DFT results

Calculations on As4PdPt [P21/c] with WC (remark: doubtful: it includes the strain energy of another functional's geometry) yield a mixing enthalpy with respect to Pa-3 PtAs2 and Pa-3 PdAs2 of 0.825 meV atom⁻¹.